Simulation summary

With r²SCAN+rVV10, we obtain for the (001) face of CdAg$_{2}$SiTeSe$_{3}$ (space group Cm, #8) a surface energy σ of 0.36 J m⁻². Calculations on CuBa (space group Cmcm, #63) (start: r²SCAN) with G₀W₀@r²SCAN yield a G0W0 electron lifetime at 2 eV of 2.44 fs, a hot-electron inelastic mean free path at 2 eV calculated with G0W0 of 1.0 nm, a quasihole lifetime at 2 eV from one-shot GW of 9.9 fs, a hot-hole inelastic mean free path λ$_{h}$ at 2 eV from one-shot GW of 1.9 nm and a hot-electron inelastic mean free path at 5 eV calculated with G0W0 of 0.5 nm. Calculations on Al$_{4}$Ag (space group R$\bar{3}$m, #166) with r2SCAN yield a crystal density of 4.43 g/cm3, an energy above the convex hull of competing phases of 10 meV atom⁻¹, an E$_{coh}$ of 3.45 eV/atom and a D(E$_{F}$) of 0.30 per eV per atom. Calculations on the (012) face of Ni$_{2}$Tc (space group Immm, #71) (spin polarisation off) with r2SCAN yield a WF of 5.14 eV. With r²SCAN+rVV10, we obtain for TaSnS$_{2}$ (space group P6$_{3}$/mmc, #194) a net spin moment of 0.00 μB per atom. With r²SCAN, from the optical spectrum, we obtain for Ir$_{3}$Te$_{8}$ (space group R$\bar{3}$, #148) a Drude plasma energy ħω_p of 2.41 eV. With r2SCAN, we obtain for Ag3ZnIn (space group P21/m) a shear modulus G of 27 GPa and an E of 74 GPa. Calculations on AlFeLa$_{2}$O$_{6}$ (space group R$\bar{3}$, #148) (temperature: 300) with HSE06 (remark: without scattering by spins) yield a highest principal lattice thermal conductivity at 300 K from the Peierls–Boltzmann equation with the HSE06 hybrid functional of 3.52 W/(m K), an orientation-averaged phonon thermal conductivity at 300 K excluding phonon-isotope scattering (BTE with the HSE06 hybrid functional) of 3.17 W/(m K), a κ$_{ph}$(300 K) along a from HSE06 Boltzmann transport calculations of 2.99 W/(m K), a κ$_{ph}$,b (300 K, HSE06 BTE) of 2.99 W/(m K) and a c-axis lattice thermal conductivity at 300 K from the Boltzmann transport equation with HSE06 of 3.52 W/(m K).